r²SCAN gives 312 MAX phase Hf3SnC2 (keeping the Hf3GaC2 lattice) a density of states within about 0.4 eV of the Fermi level of 0.230 states/eV per atom.
GGA-PBEsol gives LaZn2SbAs (P4/nmm, #129) a bulk modulus of 70 GPa.
GGA-PBEsol predicts that Mg3Hg2Se5 (I-4m2) (+1.5% biaxial strain in the (001) plane, other dimensions held) has a hole mass (harmonic mean over directions) of 0.260 m_e, an energy relative to the unstrained cell of 3.828 meV/atom and a mean in-plane stress, positive in tension of 1.486 GPa.
r²SCAN+D3(BJ) gives MoSeTe (P-3m1) a computed band gap of 0.52 eV.